First-principles data

cubic Li<sub>2</sub>CuGe in No. 216 / r²SCAN / formation enthalpy -0.33 eV atom⁻¹
rhombohedral YBi<sub>7</sub>Ge<sub>6</sub>O<sub>24</sub> in No. 146 / r2SCANh / formation enthalpy -1.75 eV atom⁻¹
orthorhombic NaLaNi in No. 63 / r²SCAN / formation enthalpy -0.13 eV atom⁻¹
hexagonal MgZr<sub>6</sub>Pb in No. 187 / r²SCAN / formation enthalpy -0.10 eV atom⁻¹